When the reaction B-O + CH3OH → B-OCH3 + H-O of one molecule with one B-O bond in Si28B6P4O75 glass (a borophosphosilicate with Si, B and P in the atomic proportions 14:3:2) (one typical site, d(B–O) = 1.36 Å, ∠B–O–Si = 139°, attacked B coordination 3 O, leaving O coordination 1 B + 1 Si) is calculated with r²SCAN on r²SCAN+rVV10 geometries (remark: barely checked against measurements; the glass is a bond-switching model; other bonds change too; probably about 0.2 eV too low, to judge by coupled cluster on molecules; includes the molecule's move from another atom, where it may react more easily), the ETS − E(lowest state of the molecule beside the bond) is 1.73 eV.
When interstitial N in wurtzite AlN [P63mc] (net spin 1 μB at charge -2 and 0 μB at charge -3) is calculated with HISS (remark: one charge is never the lowest (negative U); such barriers missed their lab check, and real ones can be far lower), the classical electron trapping barrier from configuration-coordinate potential energy curves, defect charge -2 before capture is 0.00 eV, the Marcus barrier for electron capture in charge state -2 is 0.01 eV and the Marcus activation energy for hole capture by the defect in charge state -3 is 1.18 eV.
When interstitial O in cubic Y2O3 [Ia-3] (net spin 0 μB at charge +2 and 1 μB at charge +1) is calculated with r²SCAN (remark: one charge would lose its carrier to a band; such energies were too low in their lab check), the vertical emission energy for radiative electron capture at charge state +2 is 1.29 eV.
We ran r²SCAN-D4/SMD//B3LYP-D4 on HF2⁻ attack on a Ti(OH)3-OTi(OH)3 cluster representing TiO2 with Ti–O bond rupture in aqueous medium (microsolvated by 3 extra waters, 1 mol/L etchant, metal binds the entering ligand first) (remark: this method missed its lab check; the change with temperature is unreliable; the metal has fewer neighbors than in many solids, so may react far more easily than its film; the metal may hold too few waters; ωB97M-V's barriers on metals are below measured ones; forms with a further bridge, which can be much lower, were left out) and found that its common logarithm of the transition-state theory (TST) rate per bond per second in 1 molar etchant at 80 °C is 7.2.
We ran rev-vdW-DF2 on CH3CCHC(CH2)O adsorbed on Al/Cu-terminated θ-CuAl2(101) and found that its d_min(C–Al), adsorbate C to surface Al is 1.99 Å, its d_min(O–Al), adsorbate O to surface Al is 1.94 Å, its d_min(C–Cu), adsorbate C to surface Cu is 2.18 Å, its longest C-C bond length in the adsorbate is 1.51 Å and its intra-adsorbate C–O bond length is 1.36 Å.
We ran r²SCAN+rVV10 on antipolar orthorhombic (Pbca) HfO2 with Gd on 6.25% of the cation sites and compensating vacancies on 1.56% of the O sites (clamped to the polar phase's (111) plane at +1% biaxial strain, in its own lowest orientation, one quasi-random Hf30Gd2O63 cell) (remark: not checked against measurements; 4f levels left out) and found that its calculated band gap (counting any defect levels) is 4.50 eV.
When SiH3(NiPr2) on the hydroxylated (001) facet of monoclinic-phase HfO2 bearing 7.6 bridging OH nm⁻² (molecular adsorption, coverage 0.95 nm⁻²) is calculated with rev-vdW-DF2//r²SCAN+rVV10 (remark: not checked against measurements), the energy of adsorption, negative when adsorption is favorable is -0.79 eV.
When the reaction ZrCp(NMe2)3 → Zr(C5H5)(NMe2)2* + NMe2* (dissociative adsorption) on bare β-Si3N4(0001) (A_cell = 1.50 nm²) is calculated with transition-state theory on RPBE//r²SCAN+rVV10 (remark: r2SCAN+rVV10 missed its lab check on barriers), the base-10 logarithm of the forward reaction rate constant (s⁻¹) from the adsorbed complex at 100 °C is -2.4, the base-10 logarithm of the forward reaction rate constant (s⁻¹) from the adsorbed complex at 200 °C is 0.8, the base-10 logarithm of the forward reaction rate constant (s⁻¹) from the adsorbed complex at 300 °C is 2.8 and the base-10 logarithm of the forward reaction rate constant (s⁻¹) from the adsorbed complex at 400 °C is 4.3.
We ran r²SCAN-D4//ωB97X-D3(BJ) on Ta(CH3)4Cl + Al(CH3)3 → Ta(CH3)5 + Al(CH3)2Cl (gas-phase ligand exchange) (remark: not checked against measurements) and found that its ΔH of reaction at 298 K is 14.8 kJ mol⁻¹.
We ran r²SCAN on InGaZnO4 (R3m) with Nb on 6.25% of the In sites (7.7×10²⁰ cm⁻³) (crystal with Ga and Zn in separate layers, periodic array of neutral dopants, at the undoped r2SCAN lattice, site symmetry 3m, no spin-orbit coupling) (remark: not checked against measurements) and found that its calculated undoped band-gap energy Eg0 is 1.746 eV.
We ran ωB97X-D3(BJ) on PtCl2(CO)2 + Ga(CH3)3 → Pt(CH3)Cl(CO)2 + Ga(CH3)2Cl (gas-phase ligand exchange) and found that its S(TS) − S(separated reactants) at 298 K and 1 bar on the singlet spin surface is -187.3 J/(mol K) and its zero-point energy correction to the activation enthalpy from separated reactants (singlet pathway) is 5.6 kJ mol⁻¹.
We ran rev-vdW-DF2 + harmonic transition-state theory on outward diffusion of O at the Al/Ir-terminated IrAl(110) surface (the most weakly bound atom of an adsorbed layer of 5.9 O atoms/nm² (3 per cell), with the others left on the surface, from its most stable site 2.15 to 4.3 Å deep to that up to 2.15 Å deep) (remark: not checked against measurements; a whole plane shifted sideways, so it may depend on the slab's size; the saddle leads to a state with another adatom moved) and found that its log₁₀[k(200 °C)/s⁻¹] is 6.1, its log₁₀[k(300 °C)/s⁻¹] is 7.3 and its log₁₀[k(400 °C)/s⁻¹] is 8.1.
When InN [No. 186] (wurtzite phase, under pure shear stress on the (0001) plane in the [1-100] direction) is calculated with HSE06 on r²SCAN geometries (remark: the same calculation in r2SCAN missed its lab check), the ideal shear strength (estimated at the r2SCAN peak strain) is 11.6 GPa.
When a Ga atom (bonded to 5 O; to 4 O without the defect; 3.90 Å from the defect) at an O vacancy holding one H (charge +1; as H on metal; the missing O was bonded to 2 Ga and 1 Zn; nearest metals Ga at 1.8 Å, Zn at 2.0 Å, Ga at 2.8 Å, Zn at 3.3 Å and Ga at 3.5 Å) in amorphous 1:3:2 indium-gallium-zinc oxide is calculated with HSE06 on r²SCAN geometries (remark: such values missed their lab check; a learned potential made the glass; includes a lasting rearrangement of the glass), the ⁷¹Ga QCC (C_Q) is -13.8 MHz.
We ran HSE on an added N atom (bonded to 2 O at 1.22 to 1.26 Å with an angle of 112°; 2.1 Å into the amorphous InGaZnO4 from the interface) at an O vacancy with added N (charge +5; 2.1 Å into the amorphous InGaZnO4 from the interface) in a stack of bilayer of a-SiO2 on top of a-InGaZnO4 (remark: one small model of the interface; includes a wider rearrangement of the stack; an unsure alignment; atoms move off their sites; the passivant doesn't stay bonded at the defect) and found that its q_N (IAO, ground state) is 0.35 e.
When the reaction 3 Hf(N(CH3)2)3Cp(g) + 4 NH3(g) → Hf3N4(s) + 3 CpH(g) + 9/2 C2H4(g) + 9 HCN(g) + 18 H2(g) is calculated with optB88-vdW//rev-vdW-DF2 (remark: this method missed its lab check, putting depositions too far uphill), the ΔE_elec of reaction is 20.77 eV, the Gibbs reaction energy at 200 °C, all gases at 1 bar each is -1.80 eV, the Gibbs reaction energy at 300 °C, all gases at 1 bar each is -5.50 eV and the Gibbs reaction energy at 400 °C, all gases at 1 bar each is -9.22 eV.